DFT results

PBEsol gives the band of the symmetric C-H stretch of CH3 bonded to Si (3 modes per cell) at the reacting site before the step O-SiMe3* + WF6 → O-WF5* + SiMe3F (earlier: SiMe3(NMe2) binds at O-H and loses NMe2 as HNMe2) on α-cristobalite SiO2(101) with 4.9 single silanols per nm² (1.6 nm² cell) (remark: such values missed their lab check in r2SCAN+rVV10) an intensity-weighted band centre (harmonic) of 2945 cm^-1.